Calculated properties

Q: What does PBEsol on HSE06 geometries give for Re on the Ti site in tetragonal strontium titanate (I4/mcm, No. 140) (charge 0, spin 3/2, about C4h symmetry, nucleus: Re with 6 O at 1.99 Å, part of the defect and with the most spin) (remark: transition-metal guests' couplings missed their lab check; some of the distortion may be the host's own; the orbital term is left out, and may be large)?
A: The axial ¹⁸⁷Re hyperfine coupling b (A∥ = a + 2b) is -0.14 MHz.

Q: What does hybrid DFT (HSE06) give for Re on the Al site in α-alumina (charge -1, spin 1/2, about C1 symmetry, nucleus: Re with 6 O at 2.08 to 2.13 Å, part of the defect and with the most spin) (remark: transition-metal guests' couplings missed their lab check; the orbital term is left out, and may be large)?
A: The axial ¹⁸⁷Re hyperfine coupling b (A∥ = a + 2b) is -230 MHz.